Computed values

According to DFT (r2SCAN), chalcopyrite GaAlN2 ((001) plane strained biaxially by -2.25%) (remark: without LO-TO splitting) has a top optical phonon of 753 cm-1.

According to hybrid DFT (HSE06), SnSi3C2Ge2 [Pmm2] has a density of states within about 0.2 eV of the Fermi level of 0.188 states/eV per atom.